Relaxed structures from a DFT study of Ga on As's site next to Si on As's site in GaAs (F-43m)

They can include metastable forms, forms that only their symmetry keeps from distorting, and reference structures, such as a clean host or a free molecule. Many lattices were held, and may come from another functional. Learned potentials proposed many of the starting structures, and made any amorphous part.

A supercell with the defect (106 As, 109 Ga and 1 Si atoms, charge -1), relaxed in r2SCAN:
216
Lattice="0 0 -17.0037 17.0042 0 0 0 -17.0043 0" pbc="T T T"
Ga 0.003 -11.334 -17
Ga 5.667 -11.334 -17.002
Ga 2.838 -8.489 -16.998
Ga 14.173 -8.496 -16.998
Ga 2.832 -2.84 -16.973
Ga 0.024 -5.582 -16.917
As 1.436 -15.566 -15.614
As 7.094 -15.579 -15.59
As 12.741 -15.579 -15.593
As 4.253 -12.752 -15.588
As 15.589 -12.753 -15.585
As 9.921 -12.748 -15.587
As 1.418 -9.915 -15.585
As 7.087 -9.92 -15.587
As 12.756 -9.917 -15.586
As 4.253 -7.084 -15.576
As 9.921 -7.084 -15.587
As 15.592 -7.076 -15.583
As 7.084 -4.251 -15.587
As 12.757 -4.247 -15.584
As 4.31 -1.398 -15.644
As 9.917 -1.416 -15.587
As 15.564 -1.376 -15.586
Si 1.499 -4.2 -15.537
Ga 16.88 -2.966 -14.312
Ga 14.147 -16.976 -14.157
Ga 0.005 -14.186 -14.176
Ga 5.666 -14.176 -14.167
Ga 11.332 -14.166 -14.17
Ga 2.833 -11.339 -14.168
Ga 8.503 -11.335 -14.172
Ga 14.173 -11.337 -14.168
Ga 0.005 -8.494 -14.161
Ga 5.669 -8.502 -14.173
Ga 11.337 -8.502 -14.172
Ga 8.499 -5.668 -14.171
Ga 14.167 -5.674 -14.165
Ga 2.83 -5.633 -14.17
Ga 5.653 -2.835 -14.17
Ga 11.332 -2.833 -14.168
Ga 2.812 -0.069 -14.237
Ga 8.498 -0.001 -14.167
As 4.24 -15.608 -12.788
As 9.917 -15.585 -12.753
As 1.417 -12.76 -12.754
As 7.086 -12.751 -12.753
As 12.744 -12.744 -12.754
As 4.25 -9.919 -12.752
As 9.921 -9.92 -12.752
As 15.589 -9.92 -12.752
As 7.099 -7.1 -12.753
As 9.917 -4.252 -12.752
As 7.082 -1.418 -12.754
As 12.746 -1.415 -12.75
As 15.557 -15.563 -12.748
As 1.429 -7.085 -12.75
As 12.75 -7.087 -12.746
As 4.3 -4.293 -12.729
As 15.571 -4.24 -12.709
Ga 1.548 -1.368 -12.704
Ga 2.828 -14.208 -11.352
Ga 2.818 -2.875 -11.382
Ga 16.922 -0.117 -11.435
Ga 11.331 -17.002 -11.333
Ga 8.497 -14.172 -11.335
Ga 14.155 -14.156 -11.337
Ga 0.003 -11.341 -11.338
Ga 5.662 -11.342 -11.336
Ga 11.333 -11.334 -11.337
Ga 2.831 -8.502 -11.333
Ga 8.505 -8.51 -11.337
Ga 14.174 -8.505 -11.332
Ga 0.023 -5.673 -11.321
Ga 5.697 -5.686 -11.331
Ga 11.329 -5.67 -11.332
Ga 8.497 -2.833 -11.336
Ga 14.142 -2.823 -11.304
Ga 5.648 -0.007 -11.341
As 1.384 -15.647 -9.978
As 7.078 -15.591 -9.923
As 12.751 -15.585 -9.917
As 4.241 -12.768 -9.927
As 9.917 -12.753 -9.919
As 15.588 -12.755 -9.919
As 1.417 -9.923 -9.917
As 7.082 -9.923 -9.919
As 12.753 -9.921 -9.917
As 4.255 -7.087 -9.916
As 9.916 -7.09 -9.916
As 15.586 -7.086 -9.917
As 1.437 -4.275 -9.896
As 7.092 -4.253 -9.911
As 12.739 -4.259 -9.909
As 4.251 -1.445 -9.925
As 9.917 -1.417 -9.917
As 15.548 -1.418 -9.884
Ga 0.007 -14.198 -8.528
Ga 5.664 -14.173 -8.505
Ga 11.333 -14.171 -8.502
Ga 2.833 -11.344 -8.505
Ga 8.5 -11.338 -8.502
Ga 14.173 -11.338 -8.5
Ga 0.003 -8.503 -8.5
Ga 5.665 -8.504 -8.502
Ga 11.338 -8.502 -8.5
Ga 2.832 -5.683 -8.487
Ga 8.504 -5.666 -8.497
Ga 14.173 -5.669 -8.498
Ga 0.004 -2.843 -8.512
Ga 5.67 -2.829 -8.501
Ga 11.33 -2.834 -8.496
Ga 2.829 -0.012 -8.533
Ga 8.497 0 -8.502
Ga 14.151 0.001 -8.483
As 4.243 -15.593 -7.096
As 9.918 -15.587 -7.085
As 15.588 -15.587 -7.086
As 1.415 -12.761 -7.093
As 7.083 -12.754 -7.086
As 12.753 -12.753 -7.085
As 4.249 -9.923 -7.085
As 9.918 -9.919 -7.084
As 15.587 -9.918 -7.083
As 1.417 -7.095 -7.073
As 7.084 -7.086 -7.084
As 12.754 -7.085 -7.082
As 4.253 -4.252 -7.084
As 9.919 -4.252 -7.08
As 15.588 -4.251 -7.083
As 1.417 -1.418 -7.091
As 7.089 -1.417 -7.08
As 12.743 -1.419 -7.074
Ga 2.834 -14.172 -5.673
Ga 8.5 -14.171 -5.669
Ga 14.173 -14.169 -5.669
Ga 5.666 -11.337 -5.669
Ga 11.336 -11.336 -5.667
Ga 17.002 -11.337 -5.668
Ga 2.832 -8.507 -5.663
Ga 8.501 -8.501 -5.668
Ga 14.172 -8.5 -5.663
Ga 0.002 -5.667 -5.664
Ga 5.666 -5.667 -5.665
Ga 11.337 -5.666 -5.665
Ga 2.833 -2.834 -5.67
Ga 8.503 -2.833 -5.666
Ga 14.172 -2.834 -5.666
Ga 0.003 -0.003 -5.671
Ga 5.663 -0.001 -5.672
Ga 11.333 -0.001 -5.664
As 1.417 -15.585 -4.254
As 7.084 -15.586 -4.254
As 12.753 -15.586 -4.253
As 4.25 -12.752 -4.254
As 9.919 -12.753 -4.251
As 7.085 -9.919 -4.251
As 9.92 -7.085 -4.25
As 7.088 -4.252 -4.253
As 4.251 -1.417 -4.251
As 9.922 -1.417 -4.252
As 15.588 -1.417 -4.251
As 15.587 -12.751 -4.25
As 1.415 -9.914 -4.245
As 12.754 -9.918 -4.25
As 4.249 -7.086 -4.249
As 15.589 -7.082 -4.245
As 1.418 -4.25 -4.247
As 12.754 -4.251 -4.249
Ga 2.831 -17.002 -2.834
Ga 8.511 -17.002 -2.845
Ga 14.173 -17.001 -2.836
Ga 0.002 -14.17 -2.834
Ga 5.665 -14.171 -2.836
Ga 11.339 -14.169 -2.834
Ga 2.832 -11.331 -2.837
Ga 8.501 -11.336 -2.833
Ga 14.173 -11.332 -2.831
Ga 0.004 -8.483 -2.813
Ga 5.667 -8.501 -2.832
Ga 11.336 -8.501 -2.833
Ga 2.838 -5.664 -2.822
Ga 8.501 -5.668 -2.833
Ga 14.173 -5.663 -2.828
Ga 0.004 -2.828 -2.825
Ga 5.671 -2.838 -2.835
Ga 11.336 -2.834 -2.835
As 4.255 -15.585 -1.421
As 9.919 -15.583 -1.42
As 15.586 -15.586 -1.418
As 7.084 -12.752 -1.418
As 12.755 -12.75 -1.417
As 1.417 -12.742 -1.427
As 4.249 -9.917 -1.417
As 9.92 -9.918 -1.417
As 15.589 -9.914 -1.413
As 1.409 -7.05 -1.382
As 7.085 -7.084 -1.416
As 12.755 -7.084 -1.415
As 9.921 -4.251 -1.417
As 4.255 -4.241 -1.419
As 15.591 -4.249 -1.408
As 1.429 -1.415 -1.418
As 7.108 -1.417 -1.441
As 12.748 -1.41 -1.421
Ga 0.021 -16.991 -0.007
Ga 5.706 -17 -0.027
Ga 11.33 -17.001 -0.001
Ga 2.833 -14.156 -0.016
Ga 8.505 -14.165 0.001
Ga 14.173 -14.167 0.001
Ga 11.339 -11.333 0.001
Ga 8.502 -8.501 0
Ga 5.66 -5.668 0.002
Ga 11.338 -5.668 0.001
Ga 8.5 -2.836 0
Ga 14.163 -2.829 -0.012
